- interstitial-type H defect near the interface of an orthorhombic Hf0.5Zr0.5O2(100) layer on non-crystalline Al2O3, within amorphous Al2O3, 2.5 Å off interface 2, attached to 1 O in charge state q = +1, to 2 Al in charge state q = -1: HSE (remark: one site in one model; a metastable level; this method missed its lab check; includes rebonding) vertical level above valence band of orthorhombic Hf0.5Zr0.5O2 (charge 0 to -1) 5.05 eV, relaxation energy after the vertical transition (charge 0 to -1) 3.23 eV, vertical level above valence band of orthorhombic Hf0.5Zr0.5O2 (charge -1 to 0) 0.20 eV, relaxation energy after the vertical transition (charge -1 to 0) 1.62 eV, mass-weighted displacement ΔQ between the charge states (0/-1) 8.6 amu^½ Å
- B-doped wurtzite Al0.67Sc0.33N with B on 8.33% of cation sites, (0001) film, equibiaxial strain +2%, one SQS realization, cell contents Al28Sc16B4N48: r2SCAN+rVV10 volume per cation site 22.71 Å³, c/a ratio 1.446, mean internal parameter u 0.4142, mean in-plane stress (positive if tensile) 5.4 GPa
- amorphous Al2O3 with 7.2 OH per nm², reaction MoCl5 → MoCl4* + Cl* at a full inhibitor layer of aniline (bound by aniline + OH* → C6H6N* + H2O; 4.5 per nm²), 1.11 nm² cell, gas at 10 Pa: transition-state theory on r2SCAN+rVV10 (remark: not checked against measurements; a structure isn't fully relaxed; from a constrained structure, not a true saddle; one patch of a glass that a learned potential made; the slab has a lower form; with estimated vibrations) log10 of the prefactor of the reaction from the adsorbed state in s⁻¹ (400 °C) 10.3, log10 of the rate constant of the reaction from the adsorbed state in s⁻¹ (400 °C) -16.1
- oxygen-deficient Al-doped rutile TiO2 (2 Ti-site Al and 1 O vacancy in 16 f.u.), lowest arrangement found, (110) film at 0% biaxial strain, space group Fmm2, the ideal rutile cell's axes a ≤ b: DFT-LDA (remark: not checked against measurements; for one orientation of the dopants) lattice constant a 4.536 Å, lattice constant b 4.536 Å, lattice constant c 2.912 Å, volume per formula unit 29.96 Å³, largest deviation of a cell angle from 90° 1.1 degrees
- methylated amorphous SiO2 with 2.8 Si-CH3/nm² and 1.4 OH/nm² (model of SiOCH), bis(ethylcyclopentadienyl)ruthenium adsorbed on a full inhibitor layer of 1,3-dimethylimidazol-2-ylidene (bound by IMe + H* → C5H9N2*; 0.7 per nm²), 1.45 nm² supercell: r2SCAN+rVV10 (remark: not checked against measurements; one patch of a glass that a learned potential made; the slab may have a lower form) molecular adsorption energy (negative if bound) -0.90 eV
- gaseous AuMe(NH3), name: ammine(methyl)gold: ωB97M-V//ωB97X-D3(BJ) Au 6s share of the orbital emptied by vertical ionization 40 %, C 2p share of the orbital emptied by vertical ionization 38 %, Au 5d share of the orbital emptied by vertical ionization 17 %, root-mean-square radius of the orbital emptied by vertical ionization 1.6 Å
- Ge (germanium), Cu on a lattice site (Cu(Ge)), atoms exchanged with reservoirs of the pure elements: r2SCAN with HSE06 band edges (remark: an unsure finite-size correction; not checked against measurements) formation energy with Fermi level in mid gap 1.47 eV, most stable charge with Fermi level in mid gap -2 e
- amorphous indium gallium zinc oxide with an atomic ratio of In:Ga:Zn = 1:3:6, O atom (neighbours Zn at 1.92 Å (which has 4 O), Zn at 2.00 Å (5 O), In at 2.02 Å (4 O); 2.41 Å from the defect) at an O vacancy holding one H (charge -1; as H on metal; the missing O was bonded to 1 Ga and 2 Zn; nearest metals Ga at 1.5 Å, Zn at 1.7 Å, Zn at 1.8 Å, Zn at 2.7 Å and Ga at 3.3 Å): r²SCAN (remark: not checked against measurements; a learned potential made the glass; metals trap two of the electrons, and in HSE06 such forms are almost never as stable as charge +1; without the cell's charged background, about 0.2 eV higher per unit of positive charge; with the core hole its sign may differ) initial-state O 1s binding-energy shift (relative to its element's mean in the defect-free film) -0.40 eV, initial-state O 1s binding-energy shift (relative to the same atom without the defect) -0.87 eV
- substitutional C at the Si site near the interface between SiO2 and the polar faces of 4H-SiC, 1.4 Å into the 4H-SiC from interface 2, the C face, (000-1), of 4H-SiC against SiO2, at a site bonded to 4 C, Fermi level at the VBM of 4H-SiC, against graphite and Si: HISS (remark: one site in one model; includes a wider rearrangement of the stack; not checked against measurements) formation energy (charge +2) 2.14 eV, formation energy (charge -2) 11.64 eV
- AlN (aluminum nitride) in P63mc, no. 186, periodically ordered alloy containing 1 Ge_Al per 8 Al lattice sites, wurtzite-type, uncharged Al7GeN8 cell in space group P3m1, [0001] tensile loading with all other stresses relaxed to zero: r²SCAN (remark: run without spin, though a magnetic state lies lower at the highest stress) volume change (at 1% tensile strain) 0.5 %, volume change (at 2.5% tensile strain) 1.3 %, volume change (at 5% tensile strain) 2.8 %, volume change (at 7.5% tensile strain) 4.5 %, volume change (at 10% tensile strain) 6.4 %, volume change (at 12.5% tensile strain) 8.5 %
- an isolated pair of neutral K and Pb atoms, lowest electronic state found, relative to the separate atoms: scalar-relativistic PBE0 (remark: not checked against measurements) interaction energy (0.3 Å apart) 8952.1 eV, interaction energy (0.35 Å apart) 6037.2 eV, interaction energy (0.4 Å apart) 4181.9 eV, interaction energy (0.45 Å apart) 2972.0 eV, interaction energy (0.5 Å apart) 2173.5 eV, interaction energy (0.6 Å apart) 1242.7 eV
- clean (110) surface of RuAl, surface Al atom (bonded to 6 Ru and 4 Al; level with the surface's top heavy atom; one of 8 alike): PBEsol ΔSCF on r2SCAN+rVV10 geometries (remark: its lab check passed, but had no case like this; its calibration, in a metal, may not carry over) core-level Al 2p3/2 binding energy (from the Fermi level, calibrated to one measured line) 71.82 eV
- Cu (copper) in Fm-3m, no. 225, crystal surface cut parallel to the (11 9 -1) plane, stepped surface with (110) terraces, unreconstructed: LDA on rescaled PBEsol geometries (remark: not checked against measurements) work function 4.75 eV
- gas-phase reaction Fe(acac)3 + NH3 → Fe(NH2)(acac)2 + Hacac, acac: acetylacetonato: ωB97M-V//PBE0-D3(BJ) (remark: not checked against measurements; the saddle lies below the separated products; a ground state's spin is unsure; a lower saddle may have been missed; the barrier from the reactants' complex may be much higher) activation enthalpy at 298 K (one step, from separated reactants) 81.2 kJ/mol, Gibbs energy of activation at 298 K and 1 bar (one step, from separated reactants) 126 kJ/mol, Gibbs energy of activation at 500 K and 1 bar (one step, from separated reactants) 158 kJ/mol, Gibbs energy of activation at 700 K and 1 bar (one step, from separated reactants) 189 kJ/mol
- CuAl2 (copper dialuminide) in I4/mcm, no. 140, vacancy-mediated Mn diffusion, on the Al sublattice, in a pair with one Al vacancy: r²SCAN (remark: not checked against measurements) solute-vacancy binding energy (positive if they attract) 0.32 eV
- F-covered amorphous HfO2 (6.7 F atoms/nm²), etch step HBr(g) → Br (on 1 Hf) + H (on 1 O) (HBr splitting its H-Br bond, starting over Hf and O), 1.19 nm² surface cell: r2SCAN+rVV10 (remark: not checked against measurements; one patch of a glass that a learned potential made; the surface is metastable, as it has a lower form) adsorption energy before reaction (negative if bound) -0.58 eV, reaction energy (from the separated reactants to the product) -1.15 eV
- β-silicon nitride, Si–B defect pair (Si(N)–B(Si)), charge +2, on the N site with 3 Si at 1.73 Å, atom: N with 1 B at 1.44 Å and 2 Si at 1.77 Å, 1.4 Å from the defect: PBEsol ΔSCF on r2SCAN geometries (remark: such values missed their lab check) core-level N 1s binding-energy shift (relative to the same site in the perfect crystal) 1.36 eV, core-level N 1s binding-energy shift (relative to the mean over N's sites in the perfect crystal) 1.45 eV
- Dy2O3 in Ia-3, Ca on Dy's site, on the 8a site with 6 O neighbours at a mean 2.28 Å: HSE (remark: a lower state may be missing; a charge may not be stable; the carriers may be the host's own; the host's gap may be too narrow; not checked against measurements; 4f levels left out) transition level above valence band (+1/0) 0.50 eV, transition level below conduction band (+1/0) 4.98 eV
- amorphous indium gallium zinc oxide with an atomic ratio of In:Ga:Zn = 2:1:2, Zn atom (with a share of the trapped electrons; neighbours O at 1.92, 1.98 and 2.07 Å; nearest metal In at 2.62 Å; 4.04 Å from the defect) at interstitial H (charge -1; as a hydroxyl; nearest metals Zn at 2.4 Å, Zn at 2.4 Å, Zn at 2.6 Å, In at 2.9 Å and In at 3.0 Å): HSE06 on r2SCAN geometries (remark: such values missed their lab check; a learned potential made the glass; it may ionize in a larger cell; metals trap two of the electrons, and in HSE06 such forms are almost never as stable as charge +1; includes a lasting rearrangement of the glass) quadrupole coupling C_Q of ⁶⁷Zn 16.9 MHz, field-gradient asymmetry η 0.41
- free pair of neutral beryllium and nitrogen atoms, energies in the center-of-mass system, collision at zero impact parameter, lowest state found: scalar-relativistic PBE0 (remark: not checked against measurements) distance of closest approach (at 1000 eV) 0.170 Å, distance of closest approach (at 3000 eV) 0.0836 Å
- reaction C2H6* → 2 CH3* on Si-terminated MnP-type RhSi(011) (axes b < a < c): rev-vdW-DF2 (remark: not checked against measurements) reaction energy (each species adsorbed separately) -0.80 eV
- gas-phase DEA pathway from V(OH)3 to the fragment anion OH⁻ and its neutral counterpart V(OH)2: PBE0-D3(BJ)//ωB97X-D3(BJ) (remark: not checked against measurements) thermochemical threshold energy at 0 K 2.25 eV
- amorphous In-Ga-Zn oxide (In:Ga:Zn = 3:1:2), Zn atom (neighbours O at 1.97, 1.99, 2.08 and 2.18 Å; H at 1.78 Å; nearest metal Zn at 2.82 Å; 1.78 Å from the defect) at interstitial H (charge -1; as H on metal; nearest metals Zn at 1.8 Å, In at 1.8 Å, Ga at 2.3 Å, Zn at 2.6 Å and In at 3.5 Å): LAK ΔSCF on r2SCAN geometries (remark: not checked against measurements; a learned potential made the glass; usually not the lowest form at this charge; without the cell's charged background, about 0.2 eV higher per unit of positive charge) core-level Zn 2p binding-energy shift (relative to its element's mean in the defect-free film) 0.20 eV
- bare TiN(100) slab, (2,4-dimethylpentadienyl)(ethylcyclopentadienyl)ruthenium adsorbed on a full inhibitor layer of 3-hexyne (bound by hexyne → C6H9* + ½ H2; 2.8 per nm²), less one molecule per cell,, supercell area 1.78 nm², p_gas = 10 Pa: transition-state theory on optB88-vdW//r2SCAN+rVV10 (remark: not checked against measurements; its electronic state is in doubt; with estimated vibrations) log10 of the equilibrium fractional coverage by the intact molecule, ignoring reactions (250 °C) -4.5
- Al (aluminum) in Fm-3m, no. 225, brittle cleavage along a (111) sheet of Nb solutes occupying Al lattice sites, Nb areal density 3.63 nm⁻², i.e. 1 per 4 in-plane primitive cells, uncharged cell, interlayer spacing 2.30 Å at the cut: PBEsol on rescaled r2SCAN geometries (remark: not checked against measurements) relaxed work of separation (both faces together) 2.21 J/m²
- HfZrO4 (HZO) in Pc, no. 7, F–Al defect pair (F(O)–Al(Hf)), polar orthorhombic phase, Hf and Zr in alternate (001) planes, charge 0, on the O site with 2 Hf at 2.04 to 2.13 Å and 1 Zr at 2.17 Å, atom: Hf with 6 O at 2.01 to 2.25 Å and 1 F at 2.39 Å, 2.4 Å from the defect: HSE06 ΔSCF on r2SCAN geometries (remark: such values missed their lab check, which had only other elements; the frozen core may make Hf's shifts 10 to 20% too large) core-level Hf 4f binding-energy shift (relative to the perfect crystal) 0.24 eV
- interstitial C segregated to the B20 CoSi(001)/TiN(111) interface with Ti termination of the TiN, one solute per 1.15 nm² of interface, lattice-matched at 6:15 surface cells with a 0° twist, mismatch strain of 1.5% and -2.4% taken up by TiN: r²SCAN (remark: not checked against measurements; an idealized interface, with no sites tried inside the TiN; the host has moments that may be an artifact; the interface was relaxed in a higher electronic state; the conductor would break within itself first) free-surface segregation energy from an interstitial site in bulk CoSi (negative if bound) (solute on the CoSi fracture surface) -2.77 eV
- amorphous In-Ga-Zn oxide (In:Ga:Zn = 1:1:4), Zn atom (bonded to 4 O at 1.92 to 2.09 Å), defect-free, quenched sample 1: LAK on r2SCAN geometries (remark: such values missed their lab check; a learned potential made the glass) quadrupole coupling C_Q of ⁶⁷Zn 20.4 MHz
- Al8Mo3 in C2/m, interstitial O, cell with β = 101°: r²SCAN relaxation volume (220-site supercell) 5.8 Å³, distance from the defect atom to the nearest Al atom 1.92 Å
- gas-phase reaction AlFI2 → AlFI + I: r2SCAN+rVV10//PBE0-D3(BJ) (remark: not checked against measurements) reaction enthalpy at 298 K 318.7 kJ/mol
- amorphous InGaZnO4 (cooled at 270 K/ps), O atom (bonded to 1 In, 1 Ga and 2 Zn; 3.43 Å from the defect) at an O vacancy holding one H (charge +1; as H on metal; the missing O was bonded to 1 In and 3 Zn; nearest metals Zn at 1.9 Å, Zn at 1.9 Å, Zn at 2.3 Å, In at 2.4 Å and Ga at 3.6 Å): HSE06 on r2SCAN geometries (remark: such values missed their lab check; a learned potential made the glass) quadrupole coupling C_Q of ¹⁷O -3.22 MHz
- native copper oxide modeled as Cu2O(100) with 5.6 bridging OH nm⁻², reaction Ru(C6H6)(chd) → Ru(C6H6)* + chd (Ru(C6H6)(chd) = (benzene)(1,3-cyclohexadiene)ruthenium), supercell area 1.43 nm², p_gas = 10 Pa: transition-state theory on rev-vdW-DF2//r2SCAN+rVV10 (remark: this method missed its lab check on sticking probabilities; a lower path may exist; from a constrained structure, not a true saddle; with estimated vibrations) log10 of the net rate per site in s⁻¹, ignoring competing reactions (150 °C) -26.7, log10 of the net rate per site in s⁻¹, ignoring competing reactions (250 °C) -22.0, log10 of the net rate per site in s⁻¹, ignoring competing reactions (350 °C) -18.7, log10 of the net rate per site in s⁻¹, ignoring competing reactions (450 °C) -16.4